clean Ru(0001), gain peak (mostly the antisymmetric N-C stretch of CH3 bonded to N) in the infrared difference spectrum (after less before, reacting groups only, field normal to the surface, 20 cm-1 line width) of the step Ta(NMe2)5 → Ta(NMe2)4* + NMe2*, 1.0 nm² cell / r2SCAN+rVV10 (remark: such values missed their lab check in r2SCAN+rVV10; the product may have lower forms) / harmonic frequency 1151 cm^-1
SiO2 (amorphous, surface OH: 4.1 nm⁻²), band of the symmetric C-H stretch of CH2 bonded to C and N (one mode per cell) at the reacting site after the step O-H* + (O)2Hf(NEtMe)2* → (O)3Hf(NEtMe)* + HNEtMe (earlier: Hf(NEtMe)4 binds at O-H and loses NEtMe as HNEtMe, then the grafted group loses NEtMe as HNEtMe to another O-H), 1.5 nm² cell / PBEsol (remark: such values missed their lab check in r2SCAN+rVV10; one small patch, and a learned potential made the glass; the product may have lower forms) / harmonic frequency 2891 cm^-1